Computed values

Calculations on CuFeBr$_2$I$_2$ [C2] with r²SCAN+rVV10 (remark: doubtful) yield a directional harmonic mean hole mass ⟨1/m$_h$*⟩⁻¹ of 1.714 m_e.